Computed values

compound, case, method, Pd Bader charge (ground state) [e], Bader charge of Pd with the core hole (hole charge included) [e], full span of initial-state Pd 3d5/2 XPS shifts within the set of like atoms (highest − lowest) [eV]
Pd(111) (clean surface), "surface Pd atom (bonded to 9 Pd, and to S of the adsorbate; 0.1 Å above the adsorbate-free surface's top heavy atom; one of 2 alike) beside intact adsorbed EtSH, areal coverage of 0.95 per square nanometer", r²SCAN on r²SCAN+rVV10 geometries, 0.02, 0.21, 0.21